PET-OMAD-S (machine-learned potential) run on SnGe3S4 (Pm), +1% uniaxial strain along [100], other dimensions held finished: energy difference ΔE with respect to the unstrained lattice = 0.466 meV atom⁻¹, uniaxial normal stress (compression negative) = 0.710 GPa
PBEsol run on Fe4Co3Ni (Pmm2), +2% biaxial strain in the (010) plane (remark: doubtful) finished: energy difference ΔE with respect to the unstrained lattice = 10.69 meV atom⁻¹
PBEsol run on Ta3NbO10 (Pm), +4.5% biaxial strain in the (100) plane, other dimensions held finished: energy difference ΔE with respect to the unstrained lattice = 87.48 meV atom⁻¹, average of the two in-plane principal stresses (tension taken as positive) = 20.58 GPa
rigid-ion Morse (force field) run on Li2SiO3 (Cmc21), -1.6% biaxial strain in the (100) plane finished: energy difference ΔE with respect to the unstrained lattice = 2.393 meV atom⁻¹, average of the two in-plane principal stresses (tension taken as positive) = -2.399 GPa
MACE-MPA-0+D3(BJ) (machine-learned potential) run on Sc₃GaAlN₅ (I4mm), biaxially strained by -1.5% in the (001) plane finished: energy difference ΔE with respect to the unstrained lattice = 6.137 meV atom⁻¹, average of the two in-plane principal stresses (tension taken as positive) = -6.482 GPa
PBEsol run on Na₄BrCl₃ (Pm3̄m), biaxially strained by +3% in the (001) plane finished: energy difference ΔE with respect to the unstrained lattice = 5.652 meV atom⁻¹, average of the two in-plane principal stresses (tension taken as positive) = 1.451 GPa
Buckingham (force field) run on TiO₂ (P3₂21), uniaxial [11̄00] strain of +0.8% finished: energy difference ΔE with respect to the unstrained lattice = 0.129 meV atom⁻¹, uniaxial normal stress (compression negative) = 0.246 GPa
PET-OMAD-S (machine-learned potential) run on GeSi₆C₇ (R3m), uniaxial [112̄0] strain of +0.5% finished: energy difference ΔE with respect to the unstrained lattice = 0.327 meV atom⁻¹, uniaxial normal stress (compression negative) = 2.041 GPa
PBE run on W₆Ag (Fmmm), biaxially strained by -0.8% in the (100) plane (remark: doubtful) finished: energy difference ΔE with respect to the unstrained lattice = 2.549 meV atom⁻¹
PET-OMat-S (machine-learned potential) run on Zn₂SnGeN₄ (Pc), biaxially strained by -1% in the (010) plane finished: energy difference ΔE with respect to the unstrained lattice = 2.302 meV atom⁻¹, average of the two in-plane principal stresses (tension taken as positive) = -2.855 GPa
PBE+D3(BJ) run on beta-GaSe (P63/mmc), +0.8% biaxial strain in the (0001) plane finished: energy difference ΔE with respect to the unstrained lattice = 0.900 meV atom⁻¹, average of the two in-plane principal stresses (tension taken as positive) = 0.848 GPa
MEAM (force field) run on L12 MnNi₃ (Pm3̄m), uniaxial [111] strain of -1% finished: energy difference ΔE with respect to the unstrained lattice = 0.848 meV atom⁻¹, uniaxial normal stress (compression negative) = -2.410 GPa